DFT results

We ran r2SCAN+rVV10 and r2SCAN on ordered AgTe0.5Se0.5S (#9) (remark: signs depend on the cell's orientation) and found that its e11 coefficient is -0.28 C/m2, its e12 coefficient is 0.20 C/m2, its e13 coefficient is -0.19 C/m2, its e15 coefficient is 0.38 C/m2, its e24 coefficient is 0.44 C/m2 and its e26 coefficient is 0.19 C/m2.

We ran r2SCAN+U+rVV10 on CoCl2·2H2O (C2/m) and found that its ΔE$_{hull}$ is 2 meV per atom and its density is 2.59 g cm⁻³. Experiment gives it a density of 2.477 g/cm³ (monoclinic).